First-principles data

When Sb substituting for Te (site 6 of 6) in Mo2SeTe3 [P3m1] (1 in 18) is calculated with rVV10, the substitution energy E_sub is 1.0 eV. We ran r2SCAN meta-GGA on TaRb2CsO8 [#121] and found that its elastic stiffness constant C33 is 48.20 GPa, its elastic stiffness constant C44 is 7.86 GPa, its frequency of the highest optical mode at Γ in the computed cell is 900.1 cm-1, its formation energy referenced to the I-42m phases of Rb3TaO8 and Cs3TaO8 is 3.016 meV atom⁻¹, its VRH Poisson's ratio is 0.312 and its longitudinal sound speed in the polycrystalline material is 3.295 km/s. When ordered Sn0.2Ge0.8Te [#8] is calculated with PBE0@PBE, the theoretical widest band gap in the vicinity of the Fermi level is 0.955 eV and the theoretical energy separation between the highest filled and lowest empty states is 0.955 eV. When the neutral carbon vacancy in TaScC2 [#194] (32 atoms/cell) is calculated with DFT (PBEsol), the density of electronic states g(E) within roughly 0.4 eV on either side of the Fermi level is 0.256 states/eV per atom. We ran r2SCAN meta-GGA on ordered Hf0.25Zr0.75N [#65] (remark: doubtful: it includes the strain energy of another functional's geometry) and found that its E_f is -2.0 eV/atom. When a 2D sheet of TlLuAsCl [#160] (thickness of 4 layers) is calculated with DFT-LDA (remark: doubtful), the electron affinity χ is 5.2 eV. When TiZrSrBaO6 [#216] is calculated with DFT (PBEsol), the Debye temperature from elastic wave velocities is 585.0 K. When a (10-10)-oriented surface of α-MnTe (thickness t = 7.3 Å) is calculated with DFT (PBE) (remark: not the ground state), the average nearest-neighbour interatomic distance is 2.758 Å, the slab thickness between the outermost nuclei is 6.133 Å and the shortest interatomic contact is 2.687 Å. When a (110)-oriented surface of ordered Cd0.5Zn0.5Te [#122] (thickness t = 6.7 Å) is calculated with DFT (PBEsol), the ionization potential is 5.2 eV. When a (010)-oriented surface of NbTaAsP [#44] (thickness t = 6.8 Å) is calculated with r2SCAN meta-GGA, the work function Φ is 4.8 eV. When a (010)-oriented surface of ZnHg2Te3 [#44] (thickness t = 13.8 Å) is calculated with r2SCAN meta-GGA, the average nearest-neighbour interatomic distance is 2.702 Å, the slab thickness between the outermost nuclei is 11.56 Å and the shortest interatomic contact is 2.619 Å. When Cd substituting for Mg in MgCuAl2 [Cmcm] (1 in 12) is calculated with PET-OMat-S (machine-learned potential), the substitution energy E_sub is 0.6 eV. When a 2D sheet of ordered HfS1.5Se0.5 [#8] (thickness 1 layer) is calculated with PBEsol+D3(BJ), the ionization potential is 5.9 eV. We ran DFT-LDA on a (11-20)-oriented surface of Si3GeSn2 [#156] (8.4 Å slab, dangling bonds saturated with H) and found that its ionization potential is 4.5 eV. We ran DFT (PBEsol) on neutral aluminum on the arsenic site in Al3As2Sb [#119] (30-atom supercell, elemental reference states) and found that its formation enthalpy is 3.3 eV. We ran DFT (PBE) on ZnMgSi2O6 [#146] and found that its effective mass of electrons is 0.36 m₀.